formula & symmetry & theory & remark & energy of mixing from CdS and HgS in the P63mc structure [meV/atom] \\
\hline
CdHg2S3 & Cmc21 & r²SCAN+D3(BJ)-ATM+SOC & doubtful: it includes the strain energy of another functional's geometry & 2.963 \\